Computed values

zinc-blende AlAs (F-43m), Si on Al's site next to a vacancy of Al, charge 0, Cs symmetry
functional: RPBE at r2SCAN's lattice
remark: the ground state's spin is unsure
mean distance from Si to 4 As neighbours (for the defect's Si, 64-site cell, one k-point): 2.408 Å